With DFT-HSE06, we obtain for Na2Zn2Mo2O9 (P-3c1) a computed direct band gap of 3.79 eV, a bandgap calculated with spin–orbit coupling (SOC) of 3.78 eV, a ρ_calc of 4.75 g/cc and a signed distance to the hull of all other phases (positive above) of 42 meV per atom.